First-principles data

- bcc W symmetric tilt Σ9 (221)/[1-10] GB with O solute, 0.90 nm² per solute atom: r2SCAN (remark: not checked against measurements) E<sub>seg</sub>^FS of an interstitial solute from bulk W, solute kept at its as-cleaved position (negative = bound) -5.05 eV